Calculated properties

With HSE06 on r2SCAN geometries, we obtain for a Ga atom (neighbours O at 1.85, 1.86 and 1.86 Å; nearest metal In at 2.89 Å; 1.96 Å from the defect) with the most spin in its sphere at an O vacancy holding one H (charge 0; as H on metal; the missing O was bonded to 1 In, 2 Ga and 1 Zn; nearest metals In at 1.8 Å, Ga at 2.0 Å, Zn at 2.2 Å, Ga at 2.5 Å and Ga at 3.5 Å) in amorphous In-Ga-Zn oxide (In:Ga:Zn = 3:2:1) (remark: a learned potential made the glass; it may ionize in a larger cell; this form is never the stable one in HSE06) a spin-up minus spin-down s-electron count in the atomic PAW sphere of 0.063 electrons, a p component of the local spin magnetization in the PAW sphere of 0.073 electrons and a n$_d$↑ − n$_d$↓ in the atom's PAW sphere of 0.010 electrons.